orthorhombic Cu₈Au (space group Immm) was studied in BEEF-vdW (remark: doubtful: it includes the strain energy of another functional's geometry), where its heat of formation equals 0.04 eV atom⁻¹. Within r²SCAN+D3(BJ)-ATM, Te-site Br (next to 3 In) in monoclinic In₃GaTeSe₃ (space group Cm) (sublattice concentration 1/6) (remark: doubtful: it includes the strain energy of another functional's geometry) is found to have a substitution energy of 0.13 eV. Within DFT-HSE06, a thin (100)-oriented layer of magnesium tin nitride (~9 Å thick ({10-10} of the parent hexagonal lattice), outermost Sn replaced by Pb) is found to have an ionisation energy of 5.15 eV. A neutral C interstitial in tetragonal Y₅AgCu₂ (space group I4/mcm) (32-atom supercell) was studied in DFT-r2SCAN, where its largest atomic shift in the host crystal equals 0.353 Å. The (110) surface of La5YAg4 (space group P4/mmm) (7.9 Å film) was studied in DFT-HSE06, where its calculated band-gap energy equals 0.00 eV. A neutral Mo antisite on the Co site (next to 6 Co, 1 Mo, 2 Ni and 3 Ti) in rhombohedral Ti₂MoCo₆Ni₃ (space group R3m) (36-atom supercell) was studied in DFT-PBEsol, where its N(E) within ~0.4 eV of EF equals 1.010 states/eV per atom. A neutral vacancy on the Nb sublattice in cubic K₂NbRuO₆ (space group Fm3̄m) (40-atom supercell) was studied in HISS (remark: doubtful), where its N(E) within ~0.4 eV of EF equals 0.123 states/eV per atom. cubic KNa₃Nb₄O₁₂ (space group Im3̄m) was studied in mBJ (remark: doubtful), where its electron band mass equals 0.51 m_e. the tetragonal ScNi₅Al₄ (110) surface (space group P4/mmm) (d_slab = 6.1 Å) was studied in DFT-HSE06, where its calculated band-gap energy equals 0.00 eV. A nanosheet of triclinic TaTe₄I (space group P1̄) (1-layer slab) was studied in r²SCAN+D3(BJ), where its ionisation energy equals 5.32 eV. Within DFT-PBEsol, the hexagonal RbK₂Bi (112̄0) surface (space group P6̄m2) (d_slab = 15.4 Å) (remark: doubtful) is found to have a workfunction of 2.69 eV. A neutral Pd antisite on the Sn site in orthorhombic Pd₈AuSn₂ (space group Immm) (33-atom cell, chemical potentials of the pure elements) was studied in rMS-RPBEl (remark: doubtful: it includes the strain energy of another functional's geometry), where its E_f equals 2.74 eV. the rhombohedral SrNiCu₂ (101̄0) surface (space group R3̄m) (d_slab = 3.6 Å) was studied in DFT-PBEsol, where its workfunction equals 4.15 eV. Within DFT-PBEsol, triclinic Ag₁₄MnAu (space group P1̄) is found to have a heat of formation of 0.03 eV atom⁻¹. Within DFT-r2SCAN, a neutral Al-on-Ta antisite in TaAl2C2 (space group P63/mmc) (40-atom cell, from the pure elements) (remark: doubtful: it includes the strain energy of another functional's geometry) is found to have an E_f of 1.10 eV. The (110) surface of MnNi2Zn (space group Fm-3m) (4.0 Å film) was studied in DFT-r2SCAN, where its E_surf equals 1.84 J/m2.